Computed values

According to TASK, an O vacancy with added H near the interface of SiO2 on Si(001) (model 2) (0.8 Å into the Si from interface 1) (remark: one site in one model; the passivant doesn't stay bonded at the defect; includes a wider rearrangement of the stack; the same calculation in HSE06 missed its lab check) has a trap energy ET − EV for the +1/0 transition, referenced to the Si valence band of 0.13 eV and a trap energy ET − EV for the 0/-1 transition, referenced to the Si valence band of 0.76 eV.